Calculations on oxidation by aqueous H2O2 of the Ge–H bond in SiGe modeled as a GeH2(SiH3)–H cluster (concerted oxidation with 3 additional explicit waters, etchant concentration 1 mol L⁻¹) with ωB97M-V/SMD//B3LYP-D4 (remark: this method missed its lab check) yield a reactant complex (RC) electronic energy relative to infinitely separated reactants of -16.9 kJ/mol and an electronic energy of the post-reaction complex with respect to the separated reactants of -389.3 kJ/mol.
With RPBE on r2SCAN+rVV10 geometries, we obtain for isolated V atom on substrate-free 1H-WS2 single layer with a same-side S vacancy pair on nearest-neighbour sites of the upper face (remark: not checked against measurements) a top-to-bottom penetration barrier (Eb) from the as-landed adsorbed state of 3.29 eV and a penetration barrier from below, relative to the landing site of 1.49 eV.
Calculations on gaseous IrCp(CO)(NCMe)⁺ (doublet, cation of: (acetonitrile)(carbonyl)(cyclopentadienyl)iridium) with ωB97X-D3(BJ) yield a center-to-ligand d_min(Ir–C) of 1.906 angstrom, a longest Ir(center)–C(ligand) distance of 2.240 angstrom, a distance between Ir and N of 2.032 angstrom, a C–Ir–Cp(centroid) of 131 deg, a C–Ir–N valence angle of 94 deg and a ∠(Cp_cent–Ir–N) of 135 deg.
With DFT (r2SCAN), we obtain for an O atom (bonded to 1 Ga and 3 Zn; 3.53 Å from the defect) at interstitial H (charge -1; as H on metal; nearest metals Zn at 1.7 Å, Zn at 1.8 Å, Zn at 2.4 Å, Zn at 2.6 Å and Zn at 2.6 Å) in amorphous In-Ga-Zn-O (In:Ga:Zn = 1:1:4) (remark: not checked against measurements; a learned potential made the glass; usually not the lowest form at this charge; without the cell's charged background, about 0.2 eV higher per unit of positive charge; with the core hole its sign may differ) a ΔEB(O 1s, initial state) with respect to the pristine-film O average of 0.24 eV and a change in the atom's initial-state O 1s binding energy on introducing the defect of -0.03 eV.
Calculations on Li interstitial in amorphous SiOCN with an H content of 11% (in charge state 0, mean value across supercells) with r2SCAN+rVV10 on r2SCAN geometries (remark: not checked against measurements; the glass is a bond-switching model; charge or spin leaves the guest in some cells) yield a diffusion barrier for 10 Å of travel starting at the global-minimum site of 1.34 eV.
With PBEsol on r2SCAN+rVV10 geometries, we obtain for rutile-phase TiO2 with 3 substitutional Ge on the Ti sublattice per 8-formula-unit supercell (one quasi-random cell, stress-free, space group C2/m, the ideal rutile cell's axes a ≤ b) (remark: not checked against measurements) a mean Born effective charge Z*aa of Ti of 5.80 e, an avg. Ti Born effective charge (BEC, bb component) of 5.80 e, a mean Ti Born charge Z* parallel to the c axis of 6.93 e, a mean Born effective charge Z*aa of Ge of 4.62 e, an avg. Ge Born effective charge (BEC, bb component) of 4.62 e and a mean Ge Born charge Z* parallel to the c axis of 5.06 e.
With DFT (r2SCAN), we obtain for the recoil ejection of SiH2 from the surface of initially clean Si(100)-p(2×2) (asymmetric dimers) with 10.2 H/nm² added (T = 0 K, supercell area 1.18 nm², outward normal recoil of the whole SiH2 species, with its Si atom 1.27 Å deeper than the topmost atom and 2 Si–Si bonds to the surface) a mean length of its Si-Si bonds to the surface (before the kick) of 2.35 Å, a mean Si-H bond length within the group (before the kick) of 1.49 Å and an initial net Bader charge of the group of -0.02 e.
Calculations on N at the Σ13 (320) symmetric tilt grain boundary about [001] in fcc Cu (A = 0.69 nm² per solute) with RPBE (remark: only its sign in r2SCAN was checked against measurements) yield a ΔW_sep per solute atom (Rice-Wang), as-cleaved solute site, negative for embrittlement of -0.29 eV.